DFT results

compound; symmetry; case; functional; remark; result
single Cr atom on freestanding monolayer 1H-WS2 with one W and three adjacent S atoms removed from the upper face; -; -; RPBE on r2SCAN+rVV10 geometries; "not checked against measurements; leaving the opening costs more"; "crossing barrier from the upper face to the lower face, with the landed adatom as initial state 0.23 eV; energy barrier for penetration through the sheet from below, measured from the landing site 0.04 eV"
the gas-phase reaction TeCl(SMe) → TeCl + SMe; -; -; a collision-limit estimate on ωB97M-V//PBE0-D3(BJ); "not checked against measurements; spin-orbit coupling is treated only roughly"; "upper bound on log10(k∞/s⁻¹) at 200 °C -5.9; upper bound on log10(k∞/s⁻¹) at 300 °C -1.8; upper bound on log10(k∞/s⁻¹) at 400 °C 1.0"
pristine W(110); -; "MoOF4 adsorbed on a full inhibitor layer of (dimethylamino)trimethylsilane (bound by SiMe3(NMe2) → SiC5H14N* + ½ H2; 2.0 per nm²), simulation cell cross-section 1.48 nm²"; transition-state theory on optB88-vdW//r2SCAN+rVV10; "not checked against measurements; with estimated vibrations"; "Ea(molecular desorption, 400 °C) in the Arrhenius rate law 1.60 eV; common logarithm of k_des in s⁻¹ for the molecularly adsorbed species leaving intact at 250 °C 3.1; common logarithm of k_des in s⁻¹ for the molecularly adsorbed species leaving intact at 400 °C 6.5; common logarithm of k_des in s⁻¹ for the molecularly adsorbed species leaving intact at 550 °C 8.7"
bare (10-10) surface of β-Si3N4; -; etch step HBr(g) → Br (on 1 Si) + H (on 1 N) (HBr splitting its H-Br bond, starting over Si and N), supercell cross-section 1.32 nm²; r2SCAN+rVV10; charges from the smooth valence density; "Bader charge of the reacting N atom at the transition state -2.26 e; Bader charge of the reacting Si atom at the transition state 2.98 e; Bader charge of the reacting Br atom at the transition state -0.30 e; Bader charge of the reacting H atom at the transition state 0.32 e"
Pb2ZrTiO6; R3m; La on Pb's site, on the 3a site with 9 O neighbours at a mean 2.77 Å; HSE06; "a lower state may be missing; this method missed its lab check on levels"; PL FWHM (300 K, hole capture, initial charge 0) 0.60 eV
InGaZnO4 (amorphous, quench rate = 270 K/ps); -; "O atom (bonded to 2 Ga and 1 Zn; 3.41 Å from the defect) at an O vacancy holding one H (charge -1; as H on metal; the missing O was bonded to 2 In, 1 Ga and 1 Zn; nearest metals Zn at 1.8 Å, In at 1.8 Å, Ga at 1.9 Å, In at 2.7 Å and Ga at 3.3 Å)"; r2SCAN; "such values missed their lab check; a learned potential made the glass; it may ionize in a larger cell; metals trap two of the electrons, and in HSE06 such forms are almost never as stable as charge +1; includes a lasting rearrangement of the glass"; "¹⁷O C_Q 4.89 MHz; quadrupolar asymmetry parameter ηQ 0.44"
the reaction CHCHCCHC* → CCHCCHC* + H* on Rh(111); -; -; harmonic transition-state theory on optB88-vdW//rev-vdW-DF2; the same calculation in rev-vdW-DF2 missed its lab check on barriers; "lg(k_fwd/s⁻¹) at 200 °C 5.4; lg(k_fwd/s⁻¹) at 300 °C 6.8; lg(k_fwd/s⁻¹) at 400 °C 7.8; log10 of the backward rate constant in site⁻¹ s⁻¹ at 300 °C and unit coverages 9.0"
gas-phase dissociation AlCl3(thf)⁻ (in loosely held pieces) → AlCl3⁻ + THF; -; thf: tetrahydrofuran; ωB97M-V//ωB97X-D3(BJ); "not checked against measurements; the ion is at best metastable; a dipole-bound anion wouldn't show in this basis"; D(0 K) 0.33 eV